Calculated properties

a 5-layer stack of MoS2 in AbA BcB CbC BcB CbC stacking, sites lettered from the bottom, anions in capitals / DFT-LDA (remark: not checked against measurements) / unit-cell parameter frozen at the single-layer value: 3.120 Å / change in electrostatic potential from the bottom vacuum to the top vacuum: -83.6 mV / out-of-plane 2D polarization (positive upward): -0.740 pC/m